Computed values

At the r²SCAN+rVV10 level, the etch step *AlCl + Cl2(g) → *AlCl-Cl + Cl (on 1 Al), where Cl is shared with Al (Cl2 splitting its Cl-Cl bond; once the site has reacted with 1 Cl2) on bare AlN(10-10) (0.93 nm² cell) (remark: not checked against measurements; a higher saddle may lie on the way; a lower path may exist; a spin crossing wasn't calculated; the product is barely a minimum; the saddle covers only a later part of the step; the saddle covers only part of the step) shows a reverse barrier of 0.02 eV.

At the RPBE//r²SCAN+rVV10 level, the etch step H2O2(g) → H2O (near the surface, with no covalent bond to it) + O (on the site's neighbour Si and a further Si), with the surface's Si-Si parted (the first reaction of H2O2 near the Si-Si back bond of (*Si)2(*SiH)SiH; biaxially strained by -2%) on Si(100)-(2×1), with one H on each dimer atom (1.14 nm² cell) (remark: r2SCAN+rVV10 missed its lab check on barriers; a structure isn't fully relaxed; another bond may react more easily) shows a reverse barrier of 2.95 eV.

According to rev-vdW-DF2//r²SCAN+rVV10, the etch step (*N)2(*NH)Ti(NH2) + HF(g) → (*N)2(*NH)TiF + NH3(g) (HF replacing NH2; Ti in place of the reacting Si atom) on (0001) surface of β-Si3N4 terminated by NH2 (6.0 nm⁻²) and NH (6.0 nm⁻²) (cell area 1.50 nm²) (remark: r2SCAN+rVV10 missed its lab check on barriers; a higher saddle may lie on the way; the saddle covers only a later part of the step; the saddle covers only part of the step) has a reverse barrier (from the adsorbed products) of 0.23 eV.

At the r²SCAN+rVV10 level, the etch step *Ga + *NH2 + HI(g) → *Ga-I + NH3(g) (HI turning NH2 into NH3) on GaN(0001) (0.75 ML NH2 + 0.25 ML NH3, occupying all Ga top sites) (1.05 nm² supercell) (remark: not checked against measurements; a higher saddle may lie on the way; the polar slab has an unscreened field; the saddle covers only a later part of the step; the saddle covers only part of the step; the saddle may be that of another motion) shows a reverse barrier (from the adsorbed products) of 0.78 eV.

According to rev-vdW-DF2//r²SCAN+rVV10, the reaction NH2* + H* → NH3(g) (recombinative desorption) at two neighbouring top atoms (In-NH2 and In-H) on H/InN(0001), with the reaction site excluded from the H coverage (75% H coverage of the top-layer atoms, lateral cell area 1.30 nm²) (remark: r2SCAN+rVV10 missed its lab check on barriers; a structure isn't fully relaxed; its electronic state is in doubt; the surface rearranged as it relaxed) has a reverse barrier (from the adsorbed products) of 1.46 eV and an overall barrier (largest rise from any state to a later one, desorption included) of 1.25 eV.

According to HSE06-D3(BJ)//r²SCAN+rVV10, the etch step *InBr + Br2(g) → *InBr-Br + Br (on 1 P), where Br is shared with In (Br2 splitting its Br-Br bond; once the site has reacted with 1 Br2) on InP(110) at zero adsorbate coverage (1.47 nm² supercell) (remark: not checked against measurements; a higher saddle may lie on the way; a lower path may exist; the saddle covers only a later part of the step; the saddle covers only part of the step) has a reverse barrier of 0.00 eV.

According to HSE06, Ge dangling bond with two Ge and one O back bonds near the Ge(001)/GeO2 interface (0.9 Å into the Ge from interface 1, total charge 0, reaction: among the atoms of Ge-H + HCl, a step that breaks Ge-H and O-H and forms Ge-Cl and H-H) (remark: one path at one site in one model; a more direct path may be much lower; the products have a lower arrangement; not checked against measurements) has a reverse barrier of 0.14 eV.

According to r²SCAN+rVV10, the reaction Ti(OiPr)4 → Ti(OiPr)3* + OiPr* (dissociative adsorption) on bare monoclinic ZrO2(-111) (cell area 1.33 nm²) (remark: this method missed its lab check on barriers; a higher saddle may lie on the way; the saddle covers only a later part of the step; the saddle covers only part of the step) has a reverse barrier of 0.40 eV.

According to r²SCAN+rVV10, the reaction OH* + EtSH → SEt* + H2O (surface group's replacement) on hydroxylated hexagonal La2O3(0001), with 10.0 OH per nm² (1.20 nm² cell) (remark: not checked against measurements; a barrierless path may exist; a higher saddle may lie on the way; a lower path may exist; the product isn't quite the equation's; the saddle covers only a later part of the step; the saddle covers only part of the step) has a reverse barrier (from an intermediate) of 0.06 eV.

According to LC-ωPBE, an undercoordinated As atom with a dangling bond and back bonds to two Ga and one In near the interface between Al2O3 and (110) In0.5Ga0.5As (1.0 Å into the In0.5Ga0.5As from interface 1, the upper (110) face of In0.5Ga0.5As against Al2O3, total charge 0, reaction: among the atoms of As• + HF, a step that breaks As-H and forms As-H) (remark: one path at one site in one model; a more direct path may be much lower; not checked against measurements) has a reverse barrier of 2.48 eV.

According to r²SCAN, an N vacancy near the interface of Al2SiO5 on GaN(0001) (6.2 Å into the GaN from interface 2, the N face, (000-1), of GaN against Al2SiO5, total charge +1, reaction: the N vacancy + H2 → 2 H on its cations) (remark: one path at one site in one model; the H2 is bound to the site; a doubtful saddle; no saddle lies above both ends; not checked against measurements) has a reverse barrier of 1.97 eV.

At the r²SCAN level, a Si dangling bond back-bonded to three Si atoms near the HfO2/Si(001) interface (0.7 Å into the Si from interface 2, the lower (001) face of Si against HfO2, total charge 0, reaction: Si-F + H2O → Si-OH + HF) (remark: one path at one site in one model; an end point may not be fully relaxed; more than one step, with one saddle converged; the path dips below its end; not checked against measurements) shows a reverse barrier of 0.51 eV.

According to r²SCAN+rVV10, the reaction O-Ti(OiPr)3* + H2O → O-Ti(OH)(OiPr)2* + iPrOH (co-reactant's ligand exchange; following O-H* + Ti(OiPr)4 → O-Ti(OiPr)3* + iPrOH; the grafted Ti is bonded to one O and one OH of the surface) on hydroxylated (001) surface of anatase TiO2, bearing 4.7 terminal OH groups per square nanometre (1.28 nm² supercell) (remark: this method missed its lab check on barriers; a higher saddle may lie on the way; a lower path may exist; other bonds change too; the saddle covers only a later part of the step; the saddle covers only part of the step) has a reverse barrier (from the adsorbed products) of 0.03 eV.